Simulation summary

At the DFT-r2SCAN level, GaAlO3 (Pna21) shows an elastic constant (C11) of 353 GPa, an elastic constant (C12) of 165 GPa, an elastic constant (C13) of 135 GPa, an elastic constant (C22) of 327 GPa, an elastic constant (C23) of 137 GPa and an elastic constant (C33) of 336 GPa. According to DFT-r2SCAN, BaCo4Ge6 (I-42m) has a magnetisation of 0.036 T and a spin polarisation at Fermi level of 0.0 %. According to DFT-r2SCAN, Cr5NiRh6 (Immm) has a resistivity times mean free path along worst axis of 17.9 ×10⁻¹⁶ Ω m². At the r2SCAN+rVV10 level, CsCeCdSe3 (Cmcm) shows a band centre from the valence band top (filled shells, Cd 4d) of -9.27 eV, an electrons per atom (filled shells, Se 4p) of 4.9 and a band centre from the valence band top (filled shells, Se 4p) of -2.70 eV.